(100)-oriented YCoGe surface (Pnma, orthorhombic), top layer Ge, then Co
functional: r2SCAN meta-GGA
work function: 4.5 eV

(001)-oriented LaMg2AuGa surface (I4mm, tetragonal), top layer La, then Ga
functional: r2SCAN meta-GGA
work function: 2.6 eV

(100)-oriented Y5ScMg4 surface (P4/mmm, tetragonal), top layer 5 Y, then ScMg4
functional: r2SCAN meta-GGA
work function: 2.9 eV

(110)-oriented Ca3GaO surface (Pm-3m, cubic), top layer CaGaO, then 2 Ca
functional: r2SCAN meta-GGA
work function: 3.0 eV

(111)-oriented HgTe surface (F-43m, cubic), top layer Hg, then Te
functional: r2SCAN+rVV10
work function: 3.2 eV
experimental value: HgTe (F-43m): work function = 5.9 eV

(011)-oriented VW2Al surface (Ama2, orthorhombic), top layer a half-occupied layer of V, then VWAl
functional: r2SCAN meta-GGA
work function: 4.1 eV

WFe2 (P63/mmc), (10-11) surface, ending in W over WFe
functional: r2SCAN meta-GGA
work function: 4.4 eV

(10-11)-oriented Ti2FeNiSb2 surface (R3m, rhombohedral), top layer Ni, then Sb
functional: r2SCAN meta-GGA
work function: 4.1 eV

Ag2CuAsSe4 (I-4), (101) surface, ending in Ag over Se, Ag, Se and As
functional: r2SCAN+rVV10
work function: 4.3 eV

(100)-oriented TmNiB4 surface (Pbam, orthorhombic), top layer B (out of TmNiB2), then B, TmNiB (out of TmNiB2) and B
functional: r2SCAN meta-GGA
work function: 4.6 eV

(110)-oriented Fe14GaGe surface (Cmmm, orthorhombic), top layer 4 Fe, then Fe3Ge
functional: r2SCAN meta-GGA
work function: 3.9 eV

Ce3AlC (Pm-3m), (111) surface, ending in Ce3Al over C
functional: r2SCAN meta-GGA
work function: 3.0 eV

(001)-oriented CoB surface (Pnma, orthorhombic), top layer CoB, then CoB
functional: r2SCAN meta-GGA
work function: 5.2 eV

Au3SnSb2 (I4/mmm), (101) surface, ending in half a plane of Sb over Au
functional: r2SCAN meta-GGA
work function: 4.7 eV

(10-11)-oriented Ti4AlC3 surface (P63/mmc, hexagonal), top layer Al, then Ti, Ti, C, TiC, Al, C, Ti, Ti, Ti (out of TiC), Ti, C, C, C and TiC
functional: r2SCAN meta-GGA
work function: 4.0 eV

Sc5Ge3 (P63/mcm), (10-10) surface, ending in Sc over Sc and Ge
functional: r2SCAN meta-GGA
work function: 3.1 eV

(010)-oriented Ho2Ni2In surface (Cmmm, orthorhombic), top layer In, then Ho
functional: r2SCAN meta-GGA
work function: 4.2 eV

(01-12)-oriented Ca3Y3ScS8 surface (R-3m, rhombohedral), top layer CaYScS4, then S
functional: r2SCAN meta-GGA
work function: 2.9 eV

(100)-oriented CaCr2Al20 surface (Fd-3m, cubic), top layer 4 Al, then Al
functional: r2SCAN meta-GGA
work function: 4.3 eV

(0001)-oriented shandite Ni3Sn2S2 surface, top layer Sn, then S
functional: r2SCAN meta-GGA
work function: 4.4 eV

IrSn4 (P3121), (10-10) surface, ending in Sn over Sn and IrSn2
functional: r2SCAN meta-GGA
work function: 4.3 eV

(100)-oriented Sc2Mg2CuAu2Zn surface (P-4m2, tetragonal), top layer ScMgCuAu, then ScMgAuZn
functional: r2SCAN meta-GGA
work function: 3.7 eV

(101)-oriented SrHg2 surface (Imma, orthorhombic), top layer Sr, then 2 Hg
functional: r2SCAN meta-GGA
work function: 2.5 eV

(110)-oriented La5Ge6 surface (Cmmm, orthorhombic), top layer Ge, then La, Ge and La
functional: r2SCAN meta-GGA
work function: 3.0 eV